- hexagonal ZrTaNb2N4 (P-6m2, hexagonal): rev-vdW-DF2 wavenumber of the lowest-lying optical phonon at the Brillouin zone centre (negative if imaginary) 94.27 cm-1
- NbWCN (Pmm2), -3% biaxial strain in the (010) plane: PET-OMat-S (machine-learned potential) wavenumber of the lowest-lying optical phonon at the Brillouin zone centre (negative if imaginary) 206.1 cm-1